Simulation summary

free-standing (101) slab of polar orthorhombic (Pca21) HfO2 with 8 cation layers, polar axis along c, 3 HCl adsorbed on each surface per 36 Å² cell | r2SCAN+rVV10 (remark: not checked against measurements; it may have no barrier to the lower form; only metastable) | interplanar spacing of cation planes 7 and 8, indexed from the surface the polarization points toward: 1.920 Å
silanol-terminated SiO2 (α-cristobalite, (101) face) with 4.9 single ≡Si–OH sites per nm², C atom (in C6H15O6Si; bonded to H, 2 O and C) of the adsorbed product of the step O-Si(OEt)3* + O3 → O-Si(OEt)2(OCHMe-OOOH)* (earlier: Si(OEt)4 binds at O-H and loses OEt as EtOH), surface coverage 0.61 nm⁻² | r2SCAN on r2SCAN+rVV10 geometries (remark: the product may have lower forms) | Bader atomic charge q(C) in the electronic ground state: 1.02 e | C Bader charge (core-hole state, incl. hole charge): -0.05 e | core-hole-induced increase in the adsorbate's Bader electron count (overestimates CT): 0.07